rhombohedral CdTlP<sub>3</sub>O<sub>6</sub> (space group R3) | PBEsol | formation enthalpy -1.56 eV atom⁻¹
monoclinic WMoSiGe<sub>3</sub> (space group Cm) | PBEsol | compression modulus 195 GPa
rhombohedral RbKBaSrI<sub>6</sub> (space group R3) | HSE06 | theoretical lowest direct bandgap 5.053 eV
trigonal NaLi<sub>2</sub>AcP<sub>2</sub> (space group P-3m1), -1.5% biaxial strain in the (0001) plane | LDA | theoretical band gap E<sub>g</sub> 0.70 eV